Computed values

Ga<sub>2</sub>ScZr [Pmmm], (001) in-plane biaxial strain of +2%, no out-of-plane cell relaxation
functional: r²SCAN
density of states within about 0.2 eV of the Fermi level: 0.712 states/eV per atom
mean Fermi velocity: 3.753 10⁵ m/s

Cl<sub>4</sub>MgZn [P-4m2], -2% uniaxial strain parallel to [110]
functional: PET-MAD-S 1.6+D3(BJ) (machine-learned potential)
energy relative to the unstrained cell: 0.362 meV/atom
uniaxial stress, positive in tension: -0.208 GPa